Simulation summary

r2SCAN meta-GGA gives hexagonal CuTa15Si6N24 [P-62m] a mass density of 10.81 g/cm^3, an energy relative to competing phases of 68 meV per atom, a cohesive energy of the solid of 7.02 eV per atom and a total density of states (TDOS) at E_F of 0.18 per eV per atom.